With DFT-r2SCAN, we obtain for monoclinic Ag6 K1 Se4 Tl1 (Cm, #8) an energy of mixing from KAg3Se2 and TlAg3Se2 in the C2/m structure of -0.472 meV/atom.